DFT results

DFT (r2SCAN) gives ThCr2Si2-type CeNi$_2$As$_2$ (remark: doubtful) a net magnetization of 0.17 μ_B/atom.